Computed values

InH3O3 in P63/m by GGA-PBEsol → ρ_calc 4.317 g cm⁻³, mean nearest-neighbor separation 1.162 Å, a 6.931 Å, unit cell dimension c 3.066 Å, average distance between In and its 15 nearest neighbours 2.536 Å; vs experiment: InH3O3 (cubic, Im-3): density = 4.4 g/cm³ (298 K)
orthorhombic PtSi in Pnma, neutral Si-on-Pt antisite, 32-atom cell by SCAN → electronic DOS in a window of about ±0.4 eV centered on the Fermi energy 0.279 states/eV per atom
AlBP2 in Pmc21 by PBE+D3(BJ) → effective mass of electrons 0.37 m₀
TaVN2 in P3, neutral V vacancy (site 2 of 3), 36-atom cell by LDA → electronic DOS in a window of about ±0.4 eV centered on the Fermi energy 0.294 states/eV per atom
ordered CuI0.5Br0.5 in P-4m2 by GGA-PBEsol → ρ_calc 5.809 g cm⁻³, mean nearest-neighbor separation 2.472 Å, average distance between I and its 4 nearest neighbours 2.539 Å, average distance between Br and its 4 nearest neighbours 2.449 Å
W4Ni in Fmmm by r²SCAN → electronic DOS in a window of about ±0.4 eV centered on the Fermi energy 0.546 states/eV per atom
PdNi(11-20) slab in R-3m, 9.4 Å thick layer by GGA-PBE → surface energy per unit area 1.66 J m⁻²
Mg3H2Cl4 in I4/mmm by GGA-PBEsol (remark: without LO-TO splitting) → top zone-centre optical mode 1677 1/cm
In2GaAlO6 in P1, neutral In vacancy (6-fold site), 30-atom cell by GGA-PBE → computed largest gap near EF 1.699 eV, computed energy separation between the highest filled and lowest empty states 0.060 eV
Au4Ag in R-3m by EAM (force field) → G_Hill 29.68 GPa, VRH-averaged elastic modulus E 83.54 GPa, elastic constant C11 203.7 GPa, elastic constant C12 132.0 GPa, elastic constant C13 118.7 GPa, elastic constant C33 206.7 GPa
ordered TiSi0.5Ge0.5(100) slab in C2/m, 8.7 Å thick layer by LDA → work function Φ 3.91 eV
Ga3Te2Se in C2/m, two-dimensional crystal, 2-layer slab by revPBE+D3(BJ) → electron affinity (EA) 3.61 eV
Ga2AlP2As in P3m1, Sn replacing P (next to 1 Al and 3 Ga), x_Sn = 25% by B3LYP (remark: doubtful) → net spin magnetization integrated over the cell 0.000 μB, maximum site-projected spin moment 0.000 μB
Ga3Al2AsSb4 in Imm2 by GGA-PBEsol → K0 55 GPa
NiZnGa4(100) slab in C2/m, 13.3 Å thick layer by LDA (remark: doubtful: the k-mesh, or the interpolation on it, may be too coarse) → electronic DOS in a window of about ±0.2 eV centered on the Fermi energy 0.370 states/eV per atom
In7P5As2 in Cm, neutral P-on-As antisite, calculated in a cell of 28 atoms by GGA-PBEsol → average displacement of first-nearest-neighbor atoms away from the defect site -0.064 Å, maximum host-atom displacement 0.078 Å